Simulation summary

MgSb2F12 (space group No. 2)
functional: r2SCAN+rVV10
second-order elastic constant C44: 22.1 GPa
second-order elastic constant C55: 23.7 GPa
second-order elastic constant C66: 21.6 GPa
second-order elastic constant C14: -5.7 GPa
second-order elastic constant C15: -4.4 GPa
second-order elastic constant C16: 2.4 GPa

ScRu5Al4 (space group No. 123)
functional: r²SCAN
second-order elastic constant C11: 312 GPa
second-order elastic constant C12: 142 GPa
second-order elastic constant C13: 148 GPa
second-order elastic constant C33: 311 GPa
second-order elastic constant C44: 88.3 GPa
second-order elastic constant C66: 109 GPa

Y4In3Ga (space group No. 123)
functional: r²SCAN
second-order elastic constant C11: 79.2 GPa
second-order elastic constant C12: 53.8 GPa
second-order elastic constant C13: 58.1 GPa
second-order elastic constant C33: 72.4 GPa
second-order elastic constant C44: 49.0 GPa
second-order elastic constant C66: 50.5 GPa

BaCu2SiSe3S (space group No. 1)
functional: r2SCAN+rVV10
second-order elastic constant C45: -0.5 GPa
second-order elastic constant C46: -0.8 GPa
second-order elastic constant C56: 7.9 GPa

Ag2FeInO4 (space group No. 164)
functional: r2SCAN+U
second-order elastic constant C11: 195 GPa
second-order elastic constant C12: 81.0 GPa
second-order elastic constant C13: 90.3 GPa
second-order elastic constant C33: 360 GPa
second-order elastic constant C44: 10.2 GPa
second-order elastic constant C14: 0.4 GPa

La3Si6N11 (space group P4bm)
functional: r²SCAN
second-order elastic constant C11: 316 GPa
second-order elastic constant C12: 134 GPa
second-order elastic constant C13: 75.8 GPa
second-order elastic constant C33: 275 GPa
second-order elastic constant C44: 91.6 GPa
second-order elastic constant C66: 141 GPa

Sm2(SeO3)3 (space group No. 2)
functional: r²SCAN
second-order elastic constant C24: -18.8 GPa
second-order elastic constant C25: 1.3 GPa
second-order elastic constant C26: -5.4 GPa
second-order elastic constant C34: 0.2 GPa
second-order elastic constant C35: 3.7 GPa
second-order elastic constant C36: -1.7 GPa

MnMoS4 (space group No. 187)
functional: r2SCAN+rVV10
second-order elastic constant C11: 178 GPa
second-order elastic constant C12: 44.0 GPa
second-order elastic constant C13: 13.5 GPa
second-order elastic constant C33: 41.3 GPa
second-order elastic constant C44: 12.9 GPa

LiTiO2 (space group No. 2)
functional: r2SCAN+U
second-order elastic constant C24: 31.0 GPa
second-order elastic constant C25: -2.3 GPa
second-order elastic constant C26: -3.6 GPa
second-order elastic constant C34: -5.8 GPa
second-order elastic constant C35: -9.7 GPa
second-order elastic constant C36: 5.4 GPa

Ba2Ru2Si2C (space group No. 12)
functional: r²SCAN
second-order elastic constant C44: 32.2 GPa
second-order elastic constant C55: 31.4 GPa
second-order elastic constant C66: 38.0 GPa
second-order elastic constant C15: -2.1 GPa
second-order elastic constant C25: 9.4 GPa
second-order elastic constant C35: -10.0 GPa

K2LiVO4 (space group C2/m)
functional: r²SCAN
second-order elastic constant C44: 10.3 GPa
second-order elastic constant C55: 31.5 GPa
second-order elastic constant C66: 25.6 GPa
second-order elastic constant C15: -2.9 GPa
second-order elastic constant C25: -2.4 GPa
second-order elastic constant C35: -0.5 GPa

MnRh6Pt (space group No. 123)
functional: r²SCAN
second-order elastic constant C11: 452 GPa
second-order elastic constant C12: 115 GPa
second-order elastic constant C13: 185 GPa
second-order elastic constant C33: 360 GPa
second-order elastic constant C44: 166 GPa
second-order elastic constant C66: 89.6 GPa

CsKNi(CN)4 (space group No. 15)
functional: r²SCAN
second-order elastic constant C46: -0.4 GPa

C8H10BaN2O7 (space group C2/c)
functional: r2SCAN+rVV10
second-order elastic constant C11: 48.6 GPa
second-order elastic constant C12: 23.9 GPa
second-order elastic constant C13: 30.0 GPa
second-order elastic constant C22: 39.6 GPa
second-order elastic constant C23: 26.4 GPa
second-order elastic constant C33: 52.7 GPa

SrNb4O11 (space group No. 182)
functional: r²SCAN
remark: elastically unstable
second-order elastic constant C11: 167 GPa
second-order elastic constant C12: 219 GPa
second-order elastic constant C13: 114 GPa
second-order elastic constant C33: 374 GPa
second-order elastic constant C44: 86.9 GPa

RbCuMgSe2 (space group No. 67)
functional: r2SCAN+rVV10
second-order elastic constant C44: 18.4 GPa
second-order elastic constant C55: 13.2 GPa
second-order elastic constant C66: 5.6 GPa